r2SCAN gives a Ga atom (with a share of the trapped electrons; neighbours O at 1.87, 1.90 and 1.92 Å; nearest metal In at 2.64 Å; 1.58 Å from the defect) at an O vacancy (charge 0; the missing O was bonded to 1 In and 2 Ga; nearest metals Ga at 1.6 Å, In at 1.7 Å, Ga at 2.5 Å, Zn at 3.0 Å and Ga at 3.5 Å) in low-density amorphous InGaZnO4 (5.53 g/cm³) (remark: not checked against measurements; a learned potential made the glass; with the core hole its sign may differ) a Ga 1s binding energy shift in the initial-state approximation, relative to the Ga mean in the pristine film of 0.09 eV and a ΔEB(Ga 1s, initial state) with respect to the same site in the defect-free cell of 0.23 eV. HSE06 on r2SCAN geometries predicts that an O atom (neighbours Zn at 1.93 Å (which has 4 O), Zn at 2.00 Å (4 O), Zn at 2.02 Å (4 O), In at 2.33 Å (6 O); 3.11 Å from the defect) at an O vacancy (charge +1; the missing O was bonded to 2 In and 2 Zn; nearest metals In at 1.8 Å, Zn at 2.3 Å, Zn at 2.6 Å, In at 2.6 Å and Zn at 3.3 Å) in amorphous InZnO_x (In/Zn = 2/1) (remark: a learned potential made the glass; it may ionize in a larger cell; this form is never the stable one in HSE06) has a s-projected atomic spin population (PAW sphere) of 0.007 electrons and a p-projected spin density integrated over the atomic PAW sphere of 0.085 electrons. PBE0-D3(BJ)/SMD//B3LYP-D4 gives the aqueous oxidation of the Si-Si bond of Si(OH)-Si across the dimer of a nine-atom cage cut from Si(100) and capped with H (a cluster model of silicon) by HO2⁻ (3 further explicit waters, etchant at 1 mol/L, multistep oxidation) (remark: this method missed its lab check) a free energy of activation ΔG_act (25 °C, max. rise from reactants or any prior minimum) of 44.7 kJ mol⁻¹ and a lg(k/s⁻¹) per bond from Eyring theory at 25 °C and c(etchant) = 1 mol/L of 5.0. HSE06 on r2SCAN+rVV10 geometries gives Si-alloyed polar Pca2₁ Hf0.5Zr0.5O2 with Si on 6.25% of cation sites (epitaxial constraint: polar phase (001), biaxial strain -2%, orientation of lowest energy for this phase, 1 SQS, Hf15Zr15Si2O64) (remark: not checked against measurements) a highest occupied level relative to that of the polar Pca2_1 film, aligned at the anions of -0.04 eV and an E_CBM − E_CBM(polar Pca21 film), aligned at the anions of 0.09 eV. PBE0-D3(BJ) on r2SCAN+rVV10 geometries predicts that the reaction Si-OH + HF → Si-F + H2O of one molecule with one Si-OH bond in amorphous SiO2 network averaging 1/6 OH group per Si atom (model stoichiometry Si36O75H6) (at a 1.61 Å scissile bond chosen as representative, where the attacked silicon has 4 O ligands and the leaving oxygen binds 1 H and 1 Si at 119° to the bond) (remark: the glass is a bond-switching model) has a calculated zone-center band gap of the bare supercell before adding the molecule of 8.08 eV, a calculated reactant-state energy gap of the cell at the Gamma point (molecule alongside) of 8.09 eV and a calculated cell bandgap at the Γ point after the reaction of 8.06 eV. r2SCAN + transition-state theory with r2SCAN vibrations gives the V adatom on (101)-oriented D022 Al3V with an outermost layer of Al (unreconstructed, termination with the lowest surface energy) (remark: this method missed its lab check on pure metals' adatoms; its lowest form is V on Al's site plus Al adatom; a lower path may exist; uses lower magnetic states in which it wasn't relaxed; this ideal face wouldn't be stable in equilibrium) a log₁₀(D⊥ / cm² s⁻¹) of the defect at 300 °C, perpendicular to [010] of -22.0, a log10 of the surface mass-transport diffusivity δD (cm³/s) at 100 °C across [010], stoichiometric crystal of -44.1, a log10 of the surface mass-transport diffusivity δD (cm³/s) at 300 °C across [010], stoichiometric crystal of -31.8 and a log10 of the surface mass-transport diffusivity δD (cm³/s) at 400 °C across [010], stoichiometric crystal of -28.4. HSE06 predicts that an antimony dopant on a tin site in rutile SnO2 (charge state +1) has a Sb–O interatomic distance (4 closest O neighbours) of 1.99 angstrom, a radial force constant kr between Sb and each of its 4 nearest O neighbours of 10.4 eV/Å², a distance from Sb to each of its 5th through 6th closest O neighbors of 1.99 angstrom and a k_stretch(Sb–O) for the 5th–6th nearest O of 9.6 eV/Å². scalar-relativistic r2SCAN gives the K + Pt system (two neutral atoms in free space) (lowest state found, E(AB) − E(A) − E(B)) (remark: not checked against measurements) an interatomic potential energy U(r) at r = 0.3 Å of 8506.1 eV, an interatomic potential energy U(r) at r = 0.35 Å of 5712.0 eV, an interatomic potential energy U(r) at r = 0.4 Å of 3944.1 eV, an interatomic potential energy U(r) at r = 0.45 Å of 2783.0 eV, an interatomic potential energy U(r) at r = 0.5 Å of 2012.4 eV and an interatomic potential energy U(r) at r = 0.6 Å of 1124.2 eV.